Computed values

r²SCAN gives monoclinic Rh3Ir7 (C2/m) a Rh 4d orbital occupancy per atom of 8.1, an occupied Rh 4d band center relative to the Fermi level of -3.49 eV, an Ir 5d orbital occupancy per atom of 7.8 and an occupied Ir 5d band center relative to the Fermi level of -3.85 eV.
r²SCAN gives monoclinic CaZr4S8 (C2/m) a real relative permittivity (n² − k²) at 633 nm of 6.2 and an imaginary dielectric function ε2(633 nm) of 0.27.
r²SCAN gives D019 Mn3Ga (P63/mmc) a principal EFG component Vzz at the Mn site of -1.47 ×10²¹ V/m², a ηQ(Mn) of 0.31, a magnitude of the Mn quadrupole coupling constant of 11.8 MHz, a highest zero-field quadrupole resonance frequency of the Mn nuclei of 3.46 MHz, a principal EFG component Vzz at the Ga site of -0.90 ×10²¹ V/m² and a ηQ(Ga) of 0.81.
r²SCAN predicts that hexagonal Sc4GaC2Sb (P-6m2) has an occupied C 2p band center relative to the Fermi level of -2.09 eV, a Sb 5s orbital occupancy per atom of 1.7, an occupied Sb 5s band center relative to the Fermi level of -9.67 eV, a Sb 5p orbital occupancy per atom of 3.6 and an occupied Sb 5p band center relative to the Fermi level of -3.21 eV.
r²SCAN gives monoclinic VRuP (P2_1/m) a V 3d orbital occupancy per atom of 3.9, an occupied V 3d band center relative to the Fermi level of -1.76 eV, a Ru 4d orbital occupancy per atom of 7.3, an occupied Ru 4d band center relative to the Fermi level of -3.14 eV, a P 3p orbital occupancy per atom of 3.6 and an occupied P 3p band center relative to the Fermi level of -5.22 eV.
r²SCAN gives orthorhombic HfRuP (Pnma) a Fermi-level DOS including spin-orbit effects of 0.59 per eV per atom and a cohesive energy including spin-orbit coupling of 6.33 eV per atom.
r²SCAN predicts that rhombohedral Ba2Sr2Sn15 (R-3m) has an interband imaginary permittivity ε″ at 0.5 eV of 114, an interband imaginary permittivity ε″ at 0.75 eV of 71, an interband imaginary permittivity ε″ at 1 eV of 55, an interband imaginary permittivity ε″ at 1.25 eV of 39, an interband imaginary permittivity ε″ at 1.5 eV of 33 and an interband imaginary permittivity ε″ at 2 eV of 29.
r²SCAN predicts that tetragonal TaRu2Pd (P4/mmm) has a maximum ρλ over the transport axes of 9.68 ×10⁻¹⁶ Ω m².